Calculated properties

Task: estimate the r²SCAN result for Ti at the Σ3 (112)[1-10] symmetric tilt grain boundary of bcc W (one impurity atom per 0.74 nm²) (remark: not checked against measurements).
Answer: E_seg^FS (substitutional site in bulk W → most stable site on either fracture surface, negative = bound) -0.31 eV